Formula; Symmetry; System; Theory; Remark; Result
trigonal Pb₃Hg₃S₄Se₂; P3m1, trigonal; -; HSE; -; calculated energy band gap 0.8 eV
monoclinic InGaSe₂I₂; Cm, monoclinic; -0.75% isotropic strain within the (010) plane; PET-OMat-S+D3(BJ) (machine-learned potential); -; volume per atom 32 A^3/atom
Rb2YH5; I4mm; -; HSE; without LO-TO splitting; highest Γ-point phonon frequency 1335 cm-1
TiRuAl2; P-6m2; -; LAK; -; volume per atom 16 A^3/atom